First-principles data

r²SCAN gives Si2 W1 (Fddd) an incompressibility of 236 GPa. As measured, Si2 W1 (I4/mmm) has a bulk modulus of 222 GPa.
r²SCAN gives Co3 Ga16 Y4 (P4/mmm) an incompressibility of 97 GPa.
r²SCAN+rVV10 predicts that Al1 Ga2 Li1 N4 Sr1 (P4<sub>2</sub>/m) has an incompressibility of 134 GPa.
r²SCAN+rVV10 gives Al1 Nb1 O8 Sr4 (P2<sub>1</sub>/c) an incompressibility of 102 GPa.
r²SCAN+U gives CaCo6O12 (C2/m) an incompressibility of 80 GPa.
r²SCAN predicts that Ge2 In1 Rb1 Sn3 (Cmc2<sub>1</sub>) has an incompressibility of 41 GPa.
r²SCAN predicts that Au2 In1 Li4 Sn1 (R3m) has an incompressibility of 63 GPa.
r²SCAN+rVV10 gives Ge1 Rh1 Ta1 (F-43m) an incompressibility of 205 GPa.